DFT results

| Crystal | Case | Theory | Radial distance R of the 4 nearest Ge atoms from P [Å] | Spring constant along the P–Ge axis for each of the 4 nearest Ge atoms [eV/Å²] |
|---|---|---|---|---|
| germanium (Ge) | substitutional phosphorus impurity, net charge +1 e | DFT-HSE06 | 2.43 | 5.2 |